{"formula": "Rb4Au4SeS3", "sg": "Imm2", "xc": "r2SCAN", "ΔEf [eV/atom]": -0.9}
{"formula": "Ti2Zn2C", "sg": "R-3m", "xc": "HSE12s+SOC", "N(E) within ~0.2 eV of EF [states/eV per atom]": 0.337}